## Dy2O3 (space group Ia-3), Si on O's site
DFT (r2SCAN) results
unpaired electrons (charge -2): 0.0

## hydroxylated monoclinic HfO2(001), with 7.6 bridging OH per nm², reaction O-H* + InMe3 → O-InMe2* + CH4 (first ligand exchange), 1.06 nm² cell
transition-state theory on RPBE//r2SCAN+rVV10 results
remark: r2SCAN+rVV10 missed its lab check on barriers
log10 of the rate of crossing the barrier in s⁻¹ (from the gas at 1 Torr, per free site, 300 °C): -6.6
log10 of the rate of crossing the barrier in s⁻¹ (from the gas at 1 Torr, per free site, 400 °C): -5.6